{"formula": "orthorhombic indium monosulfide(101) slab", "xc": "band alignment in G0W0 (on r2SCAN's bands)", "ionisation energy by G0W0 at the most stable face [eV]": 6.03, "electron affinity by G0W0 [eV]": 4.08}
{"formula": "orthorhombic La11In20SbO48", "sg": "F222, #22", "xc": "HSE06", "formation energy [eV/atom]": -2.2}
{"formula": "K3SnSe3", "sg": "P21/c", "xc": "r2SCAN", "net magnetic moment [μB/atom]": 0.0}
{"formula": "monoclinic In5P3Te3", "sg": "Cm, #8", "xc": "HSE06", "computed band gap [eV]": 1.1}
{"formula": "tetragonal Hg5In2Se8", "sg": "I-4m2, #119", "experiment": "Hg5In2Se8 (cubic): density 7.3918 g/cm³ (from X-ray lattice parameters)", "xc": "r2SCAN+rVV10", "density [g/cm³]": 7.23, "energy above competing phases [meV/atom]": 9, "cohesive energy [eV/atom]": 2.42}
{"formula": "monoclinic Rb3TcN3", "sg": "P2_1/c, #14", "case": "point defect H_i", "xc": "the study of a defect (r2SCAN, against HSE06's band edges)", "defect's formation energy in mid-gap, under the growth that favours it [eV]": 1.07, "formation energy of interstitial H⁺ at the valence-band top [eV]": -0.05}
{"formula": "rhombohedral Sn4GeTe4Se", "sg": "R3m, #160", "xc": "HSE06", "computed least direct gap [eV]": 0.58, "computed band gap with spin-orbit coupling [eV]": 0.25}
{"formula": "triclinic HoY3Fe4Ge8O28", "sg": "P1, #1", "case": "point defect Al_i", "xc": "r2SCAN+U", "remark": "with one Fe atom pushed out of its site", "voltage for one added Al atom [V]": 0.99, "volume that one added Al atom takes up [Å³]": 16.6}
{"formula": "rhombohedral ZnNi2WO6", "sg": "R3, #146", "case": "neutral point defect V_O, O-rich", "xc": "r2SCAN", "formation energy [eV]": 4.2}
{"formula": "LaSb3S6", "sg": "P21/m", "xc": "r2SCAN", "electronic permittivity by r2SCAN": 8.20}
{"formula": "rhombohedral Ti2VMo2(01-18) slab", "sg": "R-3m, #166", "xc": "r2SCAN", "surface energy [J/m2]": 2.5}
{"formula": "Li2TaNbO6", "sg": "R3", "xc": "HSE06", "computed least direct gap [eV]": 5.16}
{"formula": "monoclinic Hf2Ni6Pt", "sg": "C2/m, #12", "case": "point defect H_i", "xc": "r2SCAN", "binding energy of one added H atom [eV]": 0.30, "volume that one added H atom takes up [Å³]": 1.7, "change of the cell's net moment with one H atom added [μB]": 0.00}
{"formula": "trigonal Ba24Zr5WO36", "sg": "P-3, #147", "xc": "r2SCAN", "density [g/cm³]": 6.20, "energy above competing phases [meV/atom]": 67, "cohesive energy [eV/atom]": 5.87}
{"formula": "tetragonal SrCaMnO4", "sg": "I4mm, #107", "xc": "r2SCAN", "density [g/cm³]": 4.83, "energy above competing phases [meV/atom]": 18, "cohesive energy [eV/atom]": 5.42}
{"formula": "cubic spinel zinc gallate", "xc": "DD-RSH-CAM with spin-orbit coupling", "computed excess of the least direct gap over the band gap by DD-RSH-CAM [eV]": 0.18}
{"formula": "monoclinic Sr5MgNb36O96", "sg": "C2, #5", "xc": "r2SCAN", "computed band gap [eV]": 2.5}
{"formula": "cubic beryllium telluride (BeTe)", "sg": "F-43m, #216", "xc": "r2SCAN, without spin-orbit coupling, averaged at 300 K, over all directions", "mean hole mass [mₑ]": 0.41}
{"formula": "hexagonal antiperovskite Ba3SbN(11-20) slab", "xc": "r2SCAN", "surface energy [J/m2]": 0.6}
{"formula": "hexagonal Ti2Mn3Si(21-30) slab", "sg": "P6_3/mmc, #194", "xc": "r2SCAN", "surface energy [J/m2]": 2.2}
{"formula": "BiInSeS2", "sg": "Pnma", "case": "neutral In vacancy", "xc": "r2SCAN", "change of the net moment by a vacancy [μB]": 0.00}
{"formula": "RuAsTe", "sg": "P21/c", "xc": "the study of doping limits (r2SCAN, against HSE06's band edges)", "n-type doping limit below the conduction-band bottom [eV]": 0.08, "p-type doping limit above the valence-band top [eV]": 0.12}
{"formula": "triclinic Sc3GaO6", "sg": "P1, #1", "xc": "r2SCAN", "density [g/cm³]": 4.38, "energy above competing phases [meV/atom]": 34, "cohesive energy [eV/atom]": 6.58}
{"formula": "monoclinic SrBi2O4", "sg": "C2/m, #12", "xc": "QSGW with the vertex", "band gap by QSGW with the vertex [eV]": 4.87, "least direct gap by QSGW with the vertex [eV]": 4.97}
{"formula": "Mg2RhIn5", "sg": "Cmcm", "case": "(021) surface", "xc": "r2SCAN", "surface energy [J/m2]": 0.6}
{"formula": "Bi6O8Se", "sg": "R-3", "xc": "HSE06", "volume [Å³/atom]": 20}
{"formula": "CaMgGeO4 olivine", "xc": "G₀W₀@r2SCAN", "computed band gap by G0W0 [eV]": 6.78}
{"formula": "D019 Ti3In", "sg": "P63/mmc", "case": "(0001) surface", "xc": "r2SCAN", "surface energy [J/m2]": 1.9}
{"formula": "triclinic Li16Tl15CuZn16S32", "sg": "P1, #1", "xc": "r2SCANh", "net magnetic moment [μB/atom]": 0.0}
{"formula": "orthorhombic MgCd2O3", "sg": "Cmc2_1, #36", "xc": "r2SCAN", "density [g/cm³]": 5.66, "energy above competing phases [meV/atom]": 85, "cohesive energy [eV/atom]": 3.80}
{"formula": "Ni3V2O8", "sg": "Cmce", "experiment": "density 4.86 g/cm³ (powder, X-ray density, X-ray and neutron diffraction)", "xc": "r2SCAN", "density [g/cm³]": 4.93, "energy above competing phases [meV/atom]": -24, "cohesive energy [eV/atom]": 5.51}
{"formula": "monoclinic Mg3Hg2Se5(42-1) slab", "sg": "C2, #5", "xc": "r2SCAN+rVV10", "surface energy [J/m2]": 0.5}